Formula; System; Functional; Remark; Hole barrier (interface that the polarization points toward) [eV]
a shorted capacitor of polar (Pca21) Hf0.5Zr0.5O2 (001) between Ir(111) electrodes; 8 cation planes thick, ordered alloy, fcc Ir strained to fit the film, abrupt single-domain model, polarization counted from cubic fluorite; PBEsol on r²SCAN+rVV10 geometries; "the same calculation in HSE06 missed its lab check; the electrode is strained by up to 6.7%"; 1.24
zero-bias MIM junction of FE ZrO₂(001) (Pca2_1) with Rh(111) on both sides; film: 8 cation layers, single domain, electrodes: FCC Rh strained to film, interfaces: abrupt, polarization reference: cubic fluorite; RPBE on r²SCAN+rVV10 geometries; the same calculation in HSE06 missed its lab check; 1.60